crystal, symmetry, theory, hole mass (harmonic mean over directions) [m_e]
Cd4ZnS2Te3, No. 160, r2SCAN, 0.278